DFT-HSE06 gives a substitutional Cd impurity in diamond cubic silicon (charge +1, spin 3/2, about Td symmetry, nucleus: Si with 4 Si at 2.35 to 2.36 Å, 9.73 Å from the atom with the most spin, mean of 12 alike) (remark: the isotropic part lacks core polarization) a principal ²⁹Si hyperfine value (smallest in size) of 0.11 MHz, a principal ²⁹Si hyperfine value (middle in size) of 0.16 MHz and a principal ²⁹Si hyperfine value (largest in size) of -1.29 MHz.